With harmonic transition-state theory on r2SCAN+rVV10//rev-vdW-DF2, we obtain for CHCCH* dissociation into CHC* and CH* on Ir(100) (remark: the same calculation in rev-vdW-DF2 missed its lab check on barriers) a base-10 logarithm of the forward reaction rate constant in s⁻¹ at 200 °C of 2.8, a base-10 logarithm of the forward reaction rate constant in s⁻¹ at 300 °C of 4.5, a base-10 logarithm of the forward reaction rate constant in s⁻¹ at 400 °C of 5.8 and a log₁₀(k_−1/s⁻¹), reverse step, per site with θ = 1 for each reacting adsorbate, T = 300 °C of -4.0.

Calculations on the dissociation of adsorbed H$_{2}$O into adsorbed OH and H on O-precovered Rh(211) (7.5 O atoms per nm²) (slab area 1.07 × 10⁻¹⁴ cm² per cell) with harmonic transition-state theory on r2SCAN+rVV10//rev-vdW-DF2 (remark: the same calculation in rev-vdW-DF2 missed its lab check on clean surfaces' barriers; the slab's lower magnetic state isn't used) yield a base-10 logarithm of the forward reaction rate constant in s⁻¹ at 200 °C of 1.8, a base-10 logarithm of the forward reaction rate constant in s⁻¹ at 300 °C of 3.6, a base-10 logarithm of the forward reaction rate constant in s⁻¹ at 400 °C of 4.9, a log₁₀(k_−1/s⁻¹), reverse step, per site with θ = 1 for each reacting adsorbate, T = 300 °C of 4.0 and a log10 of the probability of reaction per impinging gas molecule at 300 °C, provided the layer does not block it of -6.3.

Calculations on the reaction Mo(N(CH3)2)4* → Mo(N(CH3)2)3* + N(CH3)2* on Mo(321) precovered with 3.0 N(CH3)2 per nm² (slab area 1.67 × 10⁻¹⁴ cm² per cell) with harmonic transition-state theory on rev-vdW-DF2 (remark: this method missed its lab check on clean surfaces' barriers; may be too fast, as any rise to the separated fragments isn't counted) yield a base-10 logarithm of the forward reaction rate constant in s⁻¹ at 200 °C of 9.9, a base-10 logarithm of the forward reaction rate constant in s⁻¹ at 300 °C of 10.5, a base-10 logarithm of the forward reaction rate constant in s⁻¹ at 400 °C of 10.9 and a log10 of the probability of reaction per impinging gas molecule at 300 °C, provided the layer does not block it of 0.0.

Calculations on the reaction Ru(hfac)2(CO)2* → Ru(hfac)(CO)2* + hfac* on Ru(0001) precovered with 15.7 Zn per nm² (1.59 nm² cell, hfac: hexafluoroacetylacetonate) with harmonic transition-state theory on optB88-vdW//rev-vdW-DF2 (remark: the same calculation in rev-vdW-DF2 missed its lab check on clean surfaces' barriers; DFT didn't follow the whole path; may be too fast, as any rise to the separated fragments isn't counted) yield a base-10 logarithm of the forward reaction rate constant in s⁻¹ at 200 °C of 3.7, a base-10 logarithm of the forward reaction rate constant in s⁻¹ at 300 °C of 5.4, a base-10 logarithm of the forward reaction rate constant in s⁻¹ at 400 °C of 6.7 and a base-10 logarithm of the reactive sticking coefficient at 300 °C of -7.7.